Calculated properties

r2SCAN+rVV10//rev-vdW-DF2 predicts that an adlayer of SiH3 on Si-terminated C49-TiSi2(021) (axes a < c < b) (1.36 nm² cell) (remark: not checked against measurements; at best metastable in rev-vdW-DF2) has an average formation energy per adsorbed species at 7.4 per square nanometre, relative to SiH4 and H2 in the gas phase of -0.51 eV.

rev-vdW-DF2 gives adsorbed N(CH3)2 on Si-terminated PtSi(011), with lattice axes ordered b < a < c (periodic surface cell of 1.58 square nanometres) (remark: not checked against measurements) a coverage-dependent average formation energy per adsorbate, θ = 5.1 nm⁻², relative to CH4, NH3 and H2 in the gas phase of 0.61 eV.

r2SCAN+rVV10//rev-vdW-DF2 gives an adlayer of CHC on Al-terminated Al3Ti(110) (1.4 nm² cell) (remark: not checked against measurements; the surface itself rearranges; at best metastable in rev-vdW-DF2; may be far too high, as forms that rebuild the surface were set aside) an average formation energy per adsorbed species at 12.9 per square nanometre, relative to CH4 and H2 in the gas phase of 3.87 eV.

r2SCAN+rVV10//rev-vdW-DF2 predicts that CH3O(ads) on Ir(111) (periodic surface cell of 1.03 square nanometres) (remark: a forced packing, past saturation) has a coverage-dependent average formation energy per adsorbate, θ = 11.6 nm⁻², relative to CH4, H2O and H2 in the gas phase of 1.80 eV.

rev-vdW-DF2 gives a layer of CH3O adsorbed on the (001) face of beta-Mo2N terminated by both molybdenum and nitrogen (periodic surface cell of 1.08 square nanometres) (remark: not checked against measurements) a coverage-dependent average formation energy per adsorbate, θ = 0.9 nm⁻², relative to CH4, H2O and H2 in the gas phase of -0.05 eV, a coverage-dependent average formation energy per adsorbate, θ = 2.8 nm⁻², relative to CH4, H2O and H2 in the gas phase of -0.03 eV, a coverage-dependent average formation energy per adsorbate, θ = 4.6 nm⁻², relative to CH4, H2O and H2 in the gas phase of -0.05 eV, a coverage-dependent average formation energy per adsorbate, θ = 5.6 nm⁻², relative to CH4, H2O and H2 in the gas phase of -0.05 eV, a coverage-dependent average formation energy per adsorbate, θ = 7.4 nm⁻², relative to CH4, H2O and H2 in the gas phase of -0.05 eV and a coverage-dependent average formation energy per adsorbate, θ = 8.3 nm⁻², relative to CH4, H2O and H2 in the gas phase of -0.01 eV.

RPBE//rev-vdW-DF2 predicts that an overlayer of CHC species on the ScSi(010) slab terminated by both Sc and Si atoms (bulk axes c < a < b) (periodic surface cell of 1.16 square nanometres) (remark: not checked against measurements; the surface itself rearranges; at best metastable in rev-vdW-DF2) has an average formation energy per adsorbed species at 9.5 per square nanometre, relative to CH4 and H2 in the gas phase of 4.32 eV.

r2SCAN+rVV10//rev-vdW-DF2 predicts that an adlayer of NiCp on Ni/Si-terminated NiSi(111) (1.16 nm² cell) (remark: not checked against measurements) has an integral formation energy per adsorbate at 0.9 nm⁻², Ni(s)/CH4(g)/H2(g) references of 4.61 eV, an integral formation energy per adsorbate at 1.7 nm⁻², Ni(s)/CH4(g)/H2(g) references of 4.66 eV, an integral formation energy per adsorbate at 2.6 nm⁻², Ni(s)/CH4(g)/H2(g) references of 4.70 eV, an integral formation energy per adsorbate at 3.5 nm⁻², Ni(s)/CH4(g)/H2(g) references of 5.14 eV and an integral formation energy per adsorbate at 4.3 nm⁻², Ni(s)/CH4(g)/H2(g) references of 5.56 eV.

r2SCAN+rVV10//rev-vdW-DF2 predicts that an atomic Ti adlayer on Si-terminated TiSi(210) (b < c < a) (periodic surface cell of 0.97 square nanometres) (remark: not checked against measurements; lies above a mixture of thinner and denser layers in rev-vdW-DF2; may include the slab's own magnetism; the program warned about an electronic state) has an average formation energy per adsorbate with respect to solid Ti, 12.3 adsorbates/nm² of 0.32 eV.

RPBE//rev-vdW-DF2 gives (CH3)3CN/Mo3Si(110) adlayer system with Si termination (periodic surface cell of 1.35 square nanometres) (remark: not checked against measurements; the surface itself rearranges; a forced packing, past saturation) a coverage-dependent average formation energy per adsorbate, θ = 4.4 nm⁻², relative to CH4, NH3 and H2 in the gas phase of 5.30 eV and a coverage-dependent average formation energy per adsorbate, θ = 5.2 nm⁻², relative to CH4, NH3 and H2 in the gas phase of 6.11 eV.

optB88-vdW//rev-vdW-DF2 gives an adlayer of atomic I on Si-terminated ZrSi2(021) (axes c < a < b) (0.92 nm² cell) (remark: not checked against measurements; the surface itself rearranges; at best metastable in rev-vdW-DF2) an average formation energy per adsorbate at a coverage of 7.6 nm⁻², relative to gas-phase I2 of -1.27 eV.

rev-vdW-DF2 predicts that C2H5(ads) on Ru(0001) (periodic surface cell of 1.02 square nanometres) has an average formation energy per adsorbed species at 1.0 per square nanometre, relative to CH4 and H2 in the gas phase of 0.74 eV, an average formation energy per adsorbed species at 2.9 per square nanometre, relative to CH4 and H2 in the gas phase of 0.78 eV, an average formation energy per adsorbed species at 3.9 per square nanometre, relative to CH4 and H2 in the gas phase of 0.81 eV, an average formation energy per adsorbed species at 4.9 per square nanometre, relative to CH4 and H2 in the gas phase of 0.89 eV, an average formation energy per adsorbed species at 5.9 per square nanometre, relative to CH4 and H2 in the gas phase of 0.93 eV and an average formation energy per adsorbed species at 6.9 per square nanometre, relative to CH4 and H2 in the gas phase of 1.04 eV.

optB88-vdW//rev-vdW-DF2 predicts that a layer of H adatoms on the N-terminated ε-TaN(10-11) surface (periodic surface cell of 1.12 square nanometres) (remark: not checked against measurements) has an average formation energy per adsorbate at a coverage of 0.9 nm⁻², relative to gas-phase H2 of -0.95 eV, an average formation energy per adsorbate at a coverage of 3.6 nm⁻², relative to gas-phase H2 of -0.95 eV, an average formation energy per adsorbate at a coverage of 7.1 nm⁻², relative to gas-phase H2 of -0.85 eV, an average formation energy per adsorbate at a coverage of 14.3 nm⁻², relative to gas-phase H2 of -0.62 eV, an average formation energy per adsorbate at a coverage of 17.9 nm⁻², relative to gas-phase H2 of -0.57 eV and an average formation energy per adsorbate at a coverage of 21.4 nm⁻², relative to gas-phase H2 of -0.40 eV.

RPBE//rev-vdW-DF2 gives SiCl adlayer on Si-terminated MnP-type RhSi(011) (b < a < c) (periodic surface cell of 1.58 square nanometres) (remark: not checked against measurements) a coverage-dependent average formation energy per adsorbate, θ = 12.6 nm⁻², relative to SiH4, HCl and H2 in the gas phase of -0.07 eV.

optB88-vdW//rev-vdW-DF2 gives CH3C(ads) on Rh(211) (periodic surface cell of 1.07 square nanometres) an average formation energy per adsorbed species at 0.9 per square nanometre, relative to CH4 and H2 in the gas phase of 0.97 eV, an average formation energy per adsorbed species at 2.8 per square nanometre, relative to CH4 and H2 in the gas phase of 0.98 eV, an average formation energy per adsorbed species at 3.7 per square nanometre, relative to CH4 and H2 in the gas phase of 1.01 eV, an average formation energy per adsorbed species at 5.6 per square nanometre, relative to CH4 and H2 in the gas phase of 1.07 eV, an average formation energy per adsorbed species at 7.5 per square nanometre, relative to CH4 and H2 in the gas phase of 1.17 eV and an average formation energy per adsorbed species at 8.4 per square nanometre, relative to CH4 and H2 in the gas phase of 1.30 eV.

r2SCAN+rVV10//rev-vdW-DF2 gives an adlayer of iPr-amd on Ni-terminated δ-Ni2Si(100) (axes b < a < c) (1.57 nm² cell, iPr-amd: N,N'-diisopropylacetamidinate) (remark: not checked against measurements; a forced packing, past saturation) a coverage-dependent average formation energy per adsorbate, θ = 2.5 nm⁻², relative to CH4, NH3 and H2 in the gas phase of 7.11 eV.

rev-vdW-DF2 predicts that CH(ads) on Mo(111) (periodic surface cell of 1.2 square nanometres) (remark: the surface itself rearranges; at best metastable in rev-vdW-DF2; lies above a mixture of thinner and denser layers in rev-vdW-DF2) has an average formation energy per adsorbed species at 9.2 per square nanometre, relative to CH4 and H2 in the gas phase of 0.77 eV.

optB88-vdW//rev-vdW-DF2 predicts that an adlayer of OH on Al/Co-terminated CoAl(110) (0.91 nm² cell) (remark: not checked against measurements) has an average formation energy per adsorbed species at 1.1 per square nanometre, relative to H2O and H2 in the gas phase of -0.92 eV and an average formation energy per adsorbed species at 4.4 per square nanometre, relative to H2O and H2 in the gas phase of -1.05 eV.

r2SCAN+rVV10//rev-vdW-DF2 predicts that atomic N adlayer on Co/Si-terminated CoSi2(110) (periodic surface cell of 1.21 square nanometres) (remark: not checked against measurements; the surface itself rearranges; lies above a mixture of thinner and denser layers in rev-vdW-DF2; may be far too high, as forms that rebuild the surface were set aside) has an average formation energy per adsorbate at a coverage of 13.2 nm⁻², relative to gas-phase N2 of -0.66 eV.

optB88-vdW//rev-vdW-DF2 gives NiAl(110) slab with Al/Ni termination and a CH3CH(CH2)CH3 adsorbate layer (periodic surface cell of 0.94 square nanometres) (remark: not checked against measurements; the surface itself rearranges; a forced packing, past saturation) an average formation energy per adsorbed species at 6.4 per square nanometre, relative to CH4 and H2 in the gas phase of 3.32 eV.

RPBE//rev-vdW-DF2 gives atomic fluorine adsorbed as a layer on Si-terminated tetragonal WSi2(112) (periodic surface cell of 1.24 square nanometres) (remark: not checked against measurements; the surface itself rearranges) an average formation energy per adsorbate at a coverage of 7.2 nm⁻², relative to gas-phase F2 of -3.87 eV, an average formation energy per adsorbate at a coverage of 9.6 nm⁻², relative to gas-phase F2 of -3.72 eV, an average formation energy per adsorbate at a coverage of 12.1 nm⁻², relative to gas-phase F2 of -3.61 eV, an average formation energy per adsorbate at a coverage of 14.5 nm⁻², relative to gas-phase F2 of -3.51 eV and an average formation energy per adsorbate at a coverage of 16.9 nm⁻², relative to gas-phase F2 of -3.45 eV.

rev-vdW-DF2 gives CoSi(100) slab with Co/Si termination and a CH2CHCH2 adsorbate layer (periodic surface cell of 1.17 square nanometres) (remark: not checked against measurements; a forced packing, past saturation) an average formation energy per adsorbed species at 7.7 per square nanometre, relative to CH4 and H2 in the gas phase of 3.36 eV.

optB88-vdW//rev-vdW-DF2 gives OH(ads) on Pt(111) (periodic surface cell of 1.29 square nanometres) (remark: at best metastable in rev-vdW-DF2; lies above a mixture of thinner and denser layers in rev-vdW-DF2) an average formation energy per adsorbed species at 4.7 per square nanometre, relative to H2O and H2 in the gas phase of 0.46 eV.

r2SCAN+rVV10//rev-vdW-DF2 gives an adlayer of IrCp on Si-terminated IrSi(011) (axes b < a < c) (periodic surface cell of 1.57 square nanometres) (remark: not checked against measurements; a forced packing, past saturation) an integral formation energy per adsorbate at 5.1 nm⁻², Ir(s)/CH4(g)/H2(g) references of 6.72 eV.

rev-vdW-DF2 predicts that H overlayer of adatoms on Al-terminated RuAl(100) (periodic surface cell of 1.07 square nanometres) (remark: not checked against measurements; lies above a mixture of thinner and denser layers in rev-vdW-DF2) has an average formation energy per adsorbate at a coverage of 3.7 nm⁻², relative to gas-phase H2 of -0.18 eV, an average formation energy per adsorbate at a coverage of 7.4 nm⁻², relative to gas-phase H2 of -0.20 eV, an average formation energy per adsorbate at a coverage of 11.2 nm⁻², relative to gas-phase H2 of -0.21 eV and an average formation energy per adsorbate at a coverage of 14.9 nm⁻², relative to gas-phase H2 of -0.21 eV.